compound; symmetry; case; method; remark; result
amorphous oxide with a metal composition of In:Ga:Zn = 2:1:3; -; O atom (bonded to 2 In and 1 Ga at 1.84 to 2.31 Å), melt-quench model no. 6, without defects; HSE06 on r2SCAN geometries; "such values missed their lab check; a learned potential made the glass; the sign means little, as η is near 1"; ¹⁷O C_Q -5.16 MHz
Ru(0001) surface with a (2×2) overlayer of O in hcp hollows at 0.25 ML coverage; -; band of the antisymmetric deformation of CH3 bonded to Ru (2 modes per cell) at the reacting site after the step Pt(MeCp)Me3 → Pt(MeCp)Me2* + Me*, lateral cell size 1.0 nm²; r2SCAN+rVV10; "such values missed their lab check in r2SCAN+rVV10; the product may have lower forms"; "lower end of the band's harmonic frequency range 1416 1/cm; ν̃_harm of the band's highest-wavenumber component 1422 1/cm"
SiO2(101) (α-cristobalite, 4.9 single silanols/nm²); -; "reaction O-Al(iBu)2* + H2O → O-Al(iBu)(OH)* + isobutane (co-reactant's ligand exchange; following O-H* + Al(iBu)3 → O-Al(iBu)2* + isobutane; the grafted Al is bonded to one O and one OH of the surface), periodic cell with a 1.63 nm² cross section"; HSE06-D3(BJ)//r2SCAN+rVV10 with a ωB97M-V cluster correction; "not checked against measurements; includes a rearrangement of the surface"; adsorption energy E_ads of the reactant (negative = exothermic) -0.88 eV
tetragonal SrTiO3; I4/mcm; Ir on Ti's site, charge 0, spin 1/2, about C1 symmetry, nucleus: Ir with 6 O at 1.95 to 2.01 Å, part of the defect and with the most spin; r2SCAN on HSE06 geometries; some of the distortion may be the host's own; atomic spin population (Voronoi partitioning) 0.592 electrons
bare Mo(110) surface; -; "band of the skeletal bend at CH bonded to two C and three Mo (mixed with the symmetric Mo-C stretch of CH bonded to two C and three Mo; the 4th highest in wavenumber of 5 such; one mode per cell) at the reacting site after the step Pt(MeCp)Me3 → Pt(MeCp)Me2* + Me*, lateral cell size 1.1 nm²"; r2SCAN+rVV10; "not checked against measurements; other bonds also changed, which the equation doesn't show; the product may have lower forms"; per-cell infrared absorption intensity for light polarized normal to the surface 0.2 km/mol
amorphous In-Ga-Zn oxide (In:Ga:Zn = 4:1:1); -; "O atom (bonded to 1 In, 1 Ga and 1 Zn; 2.75 Å from the defect) at an O vacancy holding one H (charge -1; as H on metal; the missing O was bonded to 2 In, 1 Ga and 1 Zn; nearest metals Zn at 2.0 Å, In at 2.2 Å, In at 2.3 Å, Ga at 2.5 Å and Ga at 3.3 Å)"; HSE06 on r2SCAN geometries; "such values missed their lab check; a learned potential made the glass; it may ionize in a larger cell; metals trap two of the electrons, and in HSE06 such forms are almost never as stable as charge +1"; ¹⁷O C_Q 6.09 MHz
Pt; Fm-3m, #225; open ledge with line direction [11-2] on the (111)-oriented surface, no reconstruction, monolayer-high, from the (243) vicinal surface with 8.3 Å wide terraces; PBEsol; the same calculation in r2SCAN+rVV10 missed its lab check; "E_step per period along the step 801 meV; formation energy per unit length of step edge 167.0 meV/Å"
CHCCHO adsorbate on Rh(100); -; -; optB88-vdW//rev-vdW-DF2; the same calculation in rev-vdW-DF2 missed its lab check on binding energies; "adsorption free energy in the harmonic approximation at 200 °C and 10 Pa -2.39 eV; adsorption free energy in the harmonic approximation at 300 °C and 10 Pa -2.09 eV; adsorption free energy in the harmonic approximation at 400 °C and 10 Pa -1.78 eV"